Crystal; Space group; Case; Functional; Remark; Result
amorphous indium-gallium oxide (3:1 In:Ga); -; "O atom (of a hydroxyl; neighbours In at 2.21 Å (which has 5 O), In at 2.22 Å (4 O); H at 0.987 Å; 0.99 Å from the defect) at interstitial H (charge -1; as a hydroxyl; nearest metals In at 2.5 Å, In at 2.6 Å, In at 2.8 Å, In at 3.0 Å and In at 3.3 Å)"; r2SCAN ΔSCF; "a learned potential made the glass; it may ionize in a larger cell; metals trap two of the electrons, and in HSE06 such forms are almost never as stable as charge +1; without the cell's charged background, about 0.2 eV higher per unit of positive charge"; O 1s core-level binding energy shift relative to the O average in the defect-free film 1.28 eV
bare β-Si3N4(0001); -; "O atom (in C3H7O; bonded to C, and to Si of the surface) of reacted AlMe2(OiPr) (split into Al (on N), 2 × CH3 (on Si) and C3H7O (on Si)), coverage 0.67 per nm²"; PBEsol ΔSCF on r2SCAN+rVV10 geometries; "not checked against measurements; the surface is metastable, as it has a lower form; other products may be lower"; ΔEB(O 1s) relative to gas-phase Al(CH3)2(OiPr) (O bonded to C and Al) 0.63 eV
amorphous indium-zinc oxide (1:2 In:Zn); -; "O atom (of a hydroxyl; neighbours Zn at 1.96 Å (which has 5 O), Zn at 2.02 Å (4 O), Zn at 2.03 Å (4 O); H at 0.968 Å; 0.97 Å from the defect) at interstitial H (charge +1; as a hydroxyl; nearest metals Zn at 2.5 Å, Zn at 2.6 Å, Zn at 2.6 Å, Zn at 2.7 Å and Zn at 2.9 Å)"; r2SCAN ΔSCF; "a learned potential made the glass; without the cell's charged background, about 0.2 eV higher per unit of positive charge"; O 1s core-level binding energy shift relative to the O average in the defect-free film 1.91 eV
amorphous gallium-zinc oxide (1:1 Ga:Zn); -; "O atom (neighbours Ga at 1.88 Å (which has 4 O), Zn at 1.95 Å (4 O), Zn at 2.08 Å (4 O), Zn at 2.14 Å (4 O); 2.4 Å from the defect) at interstitial H (charge -1; as H on metal; nearest metals Zn at 1.6 Å, Zn at 1.8 Å, Ga at 3.1 Å, Ga at 3.1 Å and Zn at 3.3 Å)"; HSE06 ΔSCF on r2SCAN geometries; "not checked against measurements; a learned potential made the glass; usually not the lowest form at this charge; without the cell's charged background, about 0.2 eV higher per unit of positive charge"; O 1s core-level binding energy shift relative to the O average in the defect-free film -0.47 eV
zinc-blende GaP; F-43m; complex formed by O at the P position and O at the P position, charge +2, atom: O with 3 Ga at 1.98 to 2.03 Å, part of the defect; r2SCAN ΔSCF; "such values missed their lab check; one k-point can split like atoms by about 0.3 eV"; "ΔEB(O 1s) relative to O_P (q = +1) 0.26 eV; O 1s BE shift due to initial-state effects, relative to the O-on-P defect at q = +1 0.19 eV; final-state contribution to the O 1s core-level shift relative to O on the P site in charge state +1 0.07 eV"
hydroxyl-covered (0001) face of alpha-Al2O3 bearing 15.3 bridged OH groups per square nanometre; -; "O atom (in a molecule with no bond to the surface; bonded to C; one of 2 alike) of intact adsorbed CoCp(CO)2, surface coverage 0.73 nm⁻²"; r2SCAN ΔSCF on r2SCAN+rVV10 geometries; not checked against measurements; "core-level O 1s binding-energy shift (relative to O bonded to C in gaseous CoCp(CO)2) -0.70 eV; initial-state part of the O 1s shift (relative to O bonded to C in gaseous CoCp(CO)2) 0.11 eV; final-state (screening) part of the O 1s shift (relative to O bonded to C in gaseous CoCp(CO)2) -0.81 eV"
bare CoSi2(111), ending in a Si-Co-Si trilayer; -; "O atom (in Cl2MoO; bonded to Mo, and to Si and Co of the surface) of reacted MoOCl4 (split into Cl2MoO (on Co and Si), Cl (on Si) and Cl (on Co and Si)), coverage 0.91 per nm²"; RPBE ΔSCF on r2SCAN+rVV10 geometries; "not checked against measurements; other products may be lower"; O 1s BE shift (after adding the work function of the surface without adsorbates, reference: O attached to Mo in MoOCl4 vapor) -3.33 eV
4H-SiC; P63mc; Al on Si's site next to O on C's site, 4H polytype, charge +1, on the Si site with 4 C at 1.88 to 1.89 Å and the C site with 4 Si at 1.88 to 1.90 Å, atom: O with 3 Si at 1.95 to 1.97 Å and 1 Al at 2.07 Å, part of the defect; PBEsol ΔSCF on r2SCAN geometries; such values missed their lab check; ΔEB(O 1s) relative to O_C (q = +2) -0.38 eV